{"compound": "AlMgCsF6", "space_group": "Imma", "method": "DFT (r2SCAN)", "formation enthalpy [eV per atom]": -3.8}